- Mg at the bcc Mo Σ3(110) twist grain boundary, most favorable segregation site, 1 solute per 0.84 nm²: r²SCAN closest Mg-Mo separation at the solute atom 2.72 Å, Bader charge on the Mg solute atom 1.55 e, Mg solute Voronoi volume 16.3 Å3